Calculated properties

formula	symmetry	system	theory	remark	result	lab value
orthorhombic Cs₂PbSb₂	Ibam, No. 72	-	r²SCAN+SOC	-	calculated smallest direct gap 0.577 eV	-
orthorhombic ordered ZnSe₀.₅Te₀.₅	Pmn2₁, No. 31	-	DFT-PBEsol	-	volume 25 Å³ per atom	-
orthorhombic ordered Sr₀.₅Ca₀.₅Mn₂P₂	Cmmm, No. 65	-	PBEsol+SOC	-	magnetic moment 0.5 μB per atom	-
trigonal MgPbSe₂	P3̄m1, No. 164	-	DFT-PBEsol	-	formation energy -0.8 eV per atom	-
Ti3MoSi2	Cmmm	-	DFT-r2SCAN	-	lowest optical phonon at the zone centre (negative if imaginary) 170.8 cm⁻¹	-
Al2Te3	Cc	at 1.5 GPa	DFT-r2SCAN	-	lattice constant a 7.213 Å; lattice constant b 12.61 Å; lattice constant c 7.192 Å; density 4.681 g/cm³; mean distance to the nearest neighbour 2.584 Å; shortest distance from Al to its first shell of neighbours 2.538 Å	Al2Te3 (hexagonal, P63mc) at ambient pressure: density = 4.5 g/cm³
rhombohedral ScCdAlO₄	R3m, No. 160	-	DFT-r2SCAN	-	lowest optical phonon at the zone centre (negative if imaginary) 82.65 cm⁻¹	-
monoclinic La₂ScSbTe₆	Cm, No. 8	-	r²SCAN+D3(BJ)	-	mean distance from the Sc site to its 3 nearest neighbours 2.874 Å	-
tetragonal LaAgSi	I4₁md, No. 109	(001)-plane biaxial strain: +2.4%	PET-MAD-S 1.6 (machine-learned potential)	-	energy relative to the unstrained cell 9.331 meV/atom; mean in-plane stress, positive in tension 2.548 GPa	-
trigonal YCu₃P₂	P3̄m1, No. 164	-	DFT-HSE06	without LO-TO splitting	highest zone-center phonon 287 cm⁻¹	-
YZrZnCd	I4/mmm	-	vdW-DF	-	formation energy -0.2 eV per atom	-
TiTaWCu	F-43m	-	DFT-PBEsol	-	calculated band gap 0.0 eV	-
wurtzite CdSe	-	(101̄0)-plane biaxial strain: +0.5%	PET-OMat-S (machine-learned potential)	-	energy relative to the unstrained cell 0.322 meV/atom; mean in-plane stress, positive in tension 0.340 GPa	-
InAlSb2	P3m1	-	DFT-PBEsol	-	volume 32 Å³ per atom	-
rhombohedral ZnPtO₃	R3c, No. 161	-	DFT-PBEsol	-	elastic constant C33 225.4 GPa; elastic constant C44 103.1 GPa; highest zone-centre vibration of the computed cell 619.9 cm⁻¹; Poisson's ratio (Hill average) 0.332; longitudinal speed of sound in a polycrystal 5.727 km/s; transverse speed of sound in a polycrystal 2.870 km/s	-
rhombohedral AuCuCl₆	R3̄, No. 148	-	DFT-PBEsol	-	formation energy -0.3 eV per atom	-